{"formula": "SnGeTiO6", "sg": "P312", "xc": "DFT-PBEsol", "energy of formation [eV per atom]": -2.14}
{"formula": "Bi4Se3O4", "sg": "Amm2, No. 38", "xc": "mBJ", "mean electron mass [electron masses]": 0.52}
{"formula": "HgCd3S2Se2", "sg": "R3m, No. 160", "case": "ε_biax = +1% in the (10-10) plane", "xc": "DFT (r2SCAN)", "volume [Å³ per atom]": 27.5}
{"formula": "ZrTa2C", "sg": "Cmmm", "case": "+1% biaxial strain in the (001) plane", "xc": "r2SCAN+SOC", "density of states within about 0.2 eV of the Fermi level [states/eV per atom]": 0.564, "mean Fermi velocity [10⁵ m/s]": 3.603, "energy relative to the unstrained cell [meV/atom]": 4.388, "mean in-plane stress, positive in tension [GPa]": 4.254}
{"formula": "CsErTe2", "sg": "R-3m", "xc": "hybrid DFT (HSE06)", "remark": "not the ground state", "largest spin moment on one atom [μB]": 3.010}
{"formula": "zinc blende magnesium selenide", "sg": "F-43m, No. 216", "case": "ε_biax = +3% in the (001) plane", "xc": "r2SCAN+D3(BJ)", "remark": "without LO-TO splitting", "top optical phonon [cm⁻¹]": 277}
{"formula": "SnGe4Si", "sg": "Imm2", "case": "at 3 GPa", "xc": "DFT (r2SCAN)", "lowest optical phonon at the zone centre (negative if imaginary) [cm⁻¹]": 61.85}
{"formula": "InSc3Sr2O8", "sg": "Cm, No. 8", "xc": "r2SCAN+D3(BJ)-ATM", "mean electron mass [electron masses]": 1.04}
{"formula": "AlCuAuZr", "sg": "F-43m, No. 216", "xc": "MACE-MPA-0 (machine-learned potential)", "volume [Å³ per atom]": 16.9}
{"formula": "aluminium nitride", "sg": "P4_2/mnm, No. 136", "case": "[110] axis strained uniaxially by -1.5%", "xc": "PBEsol+D3(BJ)", "energy relative to the unstrained cell [meV/atom]": 2.207, "uniaxial stress, positive in tension [GPa]": -4.396}
{"formula": "ordered Cd0.2Zn0.8Se", "sg": "R3m, No. 160", "xc": "PET-OMAD-S (machine-learned potential)", "volume [Å³ per atom]": 23.5}
{"formula": "Cs2CaH2F2", "sg": "I4/mmm", "xc": "optB88-vdW", "bulk modulus [GPa]": 27}
{"formula": "Nb2HfN3", "sg": "P-6m2, No. 187", "xc": "DFT (r2SCAN)", "energy of formation [eV per atom]": -1.46}
{"formula": "CuKH2", "sg": "C2/m, No. 12", "xc": "hybrid DFT (HSE06)", "volume [Å³ per atom]": 16.1}
{"formula": "VNb2HfC4", "sg": "I4/mmm, No. 139", "xc": "PET-MAD-S 1.6 (machine-learned potential)", "volume [Å³ per atom]": 11.0}
{"formula": "BiIn4Sb3", "sg": "I4mm, No. 107", "case": "at a pressure of 0.5 GPa", "xc": "hybrid DFT (HSE06)", "theoretical band gap [eV]": 0.00}
{"formula": "Co9TiTa2", "sg": "P-3m1, No. 164", "case": "ε_biax = -1.5% in the (0001) plane", "xc": "EAM (force field)", "energy relative to the unstrained cell [meV/atom]": 6.789, "mean in-plane stress, positive in tension [GPa]": -6.024}
{"formula": "BaCdOSe", "sg": "P63mc", "case": "+0.75% biaxial strain in the (0001) plane", "xc": "rMS-RPBEl", "energy relative to the unstrained cell [meV/atom]": 0.741, "mean in-plane stress, positive in tension [GPa]": 0.671}
{"formula": "MoV3Ta2", "sg": "R-3m, No. 166", "xc": "hybrid DFT (HSE06)", "density of states within about 0.2 eV of the Fermi level [states/eV per atom]": 0.260}
{"formula": "SrP", "sg": "P-6m2", "xc": "RPA@r2SCAN", "energy of formation [eV per atom]": -1.17}
{"formula": "LaNaTe2", "sg": "P-3m1, No. 164", "xc": "DFT (r2SCAN)", "lattice constant a [Å]": 4.571, "lattice constant c [Å]": 7.821, "density [g/cm³]": 4.895, "mean distance to the nearest neighbour [Å]": 3.264}
{"formula": "AlGa2CuLa", "sg": "Imm2, No. 44", "xc": "hybrid DFT (HSE06)", "density of states within about 0.2 eV of the Fermi level [states/eV per atom]": 0.225}
{"formula": "MgAgAs-type NiLuSb", "xc": "DFT (r2SCAN)", "theoretical band gap [eV]": 0.31}
{"formula": "ordered Al0.8Ga0.2As", "sg": "Imm2, No. 44", "xc": "DFT-PBEsol", "static permittivity": 12.2}